Ag1 In3 Sr2 [Cm] by r2SCAN -> incompressibility 42 GPa
V2Rh5Pt [Amm2] by r2SCAN -> incompressibility 279 GPa